DFT results

With DFT-PBEsol, we obtain for the Ruddlesden-Popper form of Ca3Hf2O7 ((001) film at +2% biaxial strain, space group Cmc21, the ideal Ruddlesden-Popper cell's axes a ≤ b, single domain at 0 K and fixed strain) (remark: not checked against measurements) an out-of-plane εr between E = −1 and +1 MV/cm of 18.8, a field-induced polarization perpendicular to the film at 1 MV/cm of 1.58 μC cm⁻² and an out-of-plane energy storage density at 1 MV/cm of 0.79 J/cm³.
Calculations on Al-doped rutile TiO2 with 2 Al replacing Ti and 1 O vacancy per 16 formula units (lowest arrangement found, (101) film clamped to the lattice of RuO2, space group P1, the ideal rutile cell's axes, single domain at 0 K and fixed strain) with r2SCAN+rVV10 with PBEsol's Born charges and ε∞ (remark: this method missed its lab check; the rutile cell can't hold a distortion that may lower it; for one orientation of the dopants; the cell is polar, so this may be a frozen ferroelectric's response; undoped rutile TiO2 comes out much too soft) yield an out-of-plane εr between E = −1 and +1 MV/cm of 174, an induced out-of-plane polarisation at a field of 1 MV/cm, in the stiffer sense of 14.58 μC cm⁻² and an ESD (1 MV/cm, field normal to film, stiffer sense) of 5.88 J/cm³.
With DFT-PBEsol, we obtain for anatase TiO2 with 1 Al for Ti and 1 V for Ti in 8 formula units (lowest arrangement found, stress-free, space group P2, the ideal anatase cell's axes a ≤ b, single domain at 0 K and fixed strain) (remark: the same calculation in r2SCAN+rVV10 missed its lab check; functionals disagree on whether it's polar; seems to include a switch that may be irreversible; the cell is polar, so this may be a frozen ferroelectric's response) a b-axis relative permittivity between −1 and +1 MV/cm of 95.0, a b-axis induced polarization at E = 1 MV/cm (stiffer bias polarity) of 6.15 μC cm⁻², a stored energy density ∫E dP from 0 to 1 MV/cm along b, on the stiffer side of the P–E curve of 2.73 J/cm³, a change in polarization on applying 1 MV/cm along the softer of the ±b directions of 10.51 μC cm⁻² and a charged energy density for a b-axis field of 1 MV/cm with the dielectrically softer polarity of 3.54 J/cm³.
Calculations on rutile TiO2 with 1 Mg for Ti and 2 F for O in 8 formula units (lowest arrangement found, stress-free, space group C2/m, the ideal rutile cell's axes a ≤ b, single domain at 0 K and fixed strain) with r2SCAN+rVV10 with PBEsol's Born charges and ε∞ (remark: this method missed its lab check; undoped rutile TiO2 comes out much too soft) yield a b-axis relative permittivity between −1 and +1 MV/cm of 97.7, a change in polarization along b on applying 1 MV/cm of 8.56 μC cm⁻² and a volumetric capacitive energy density at 1 MV cm⁻¹ along b of 3.83 J/cm³.
With r2SCAN+rVV10 with PBEsol's Born charges and ε∞, we obtain for anatase TiO2:Al (2 Al replacing Ti, 1 O vacancy, 8-formula-unit cell) (lowest arrangement found, (001) film at +2% biaxial strain, space group P-1, the ideal anatase cell's axes a ≤ b, single domain at 0 K and fixed strain) (remark: this method missed its lab check) an out-of-plane εr between E = −1 and +1 MV/cm of 17.4, a field-induced polarization perpendicular to the film at 1 MV/cm of 1.46 μC cm⁻² and an out-of-plane energy storage density at 1 MV/cm of 0.73 J/cm³.
Calculations on rutile TiO2 with 2 Y for Ti and 1 O vacancy in 8 formula units (lowest arrangement found, (001) film at +2% biaxial strain, space group Imm2, the ideal rutile cell's axes a ≤ b, single domain at 0 K and fixed strain) with DFT (LDA) (remark: the same calculation in r2SCAN+rVV10 missed its lab check; undoped rutile TiO2 comes out much too soft) yield an out-of-plane εr between E = −1 and +1 MV/cm of 35.4, a field-induced polarization perpendicular to the film at 1 MV/cm of 3.05 μC cm⁻² and an out-of-plane energy storage density at 1 MV/cm of 1.52 J/cm³.
With r2SCAN+rVV10 with PBEsol's Born charges and ε∞, we obtain for rutile TiO2 ((100) film strained 25% of the way to the lattice of IrO2, space group P42/mnm, the ideal rutile cell's axes, single domain at 0 K and fixed strain) (remark: this method missed its lab check; functionals disagree on whether it's polar; its symmetry isn't settled; undoped rutile TiO2 comes out much too soft) an out-of-plane εr between E = −1 and +1 MV/cm of 268, a field-induced polarization perpendicular to the film at 1 MV/cm of 23.67 μC cm⁻² and an out-of-plane energy storage density at 1 MV/cm of 9.25 J/cm³.
Calculations on rutile TiO2 with 2 Sc for Ti and 1 O vacancy in 8 formula units (lowest arrangement found, (101) film clamped to the lattice of IrO2, space group P1, the ideal rutile cell's axes, single domain at 0 K and fixed strain) with r2SCAN+rVV10 with PBEsol's Born charges and ε∞ (remark: this method missed its lab check; undoped rutile TiO2 comes out much too soft) yield an out-of-plane εr between E = −1 and +1 MV/cm of 41.9, an induced out-of-plane polarisation at a field of 1 MV/cm, in the stiffer sense of 3.57 μC cm⁻² and an ESD (1 MV/cm, field normal to film, stiffer sense) of 1.77 J/cm³.